Calculated properties

formula; functional; result
Ti5Si3/Si (001) stack, with segregated Pt; r2SCAN meta-GGA; interfacial energy 0.42 J/m^2
In0.8125Ga0.1875As0.0625P0.9375/In0.8125Ga0.1875As0.1875P0.8125 heterostructure, strained to InP (001); HSE06+SOC; "conduction band offset ΔE_c (positive if lower in In0.8125Ga0.1875As0.0625P0.9375) -0.086 eV; valence band offset ΔE_v (positive if lower in In0.8125Ga0.1875As0.1875P0.8125) -0.038 eV; computed energy gap of In0.8125Ga0.1875As0.0625P0.9375 1.317 eV; computed energy gap of In0.8125Ga0.1875As0.1875P0.8125 1.194 eV"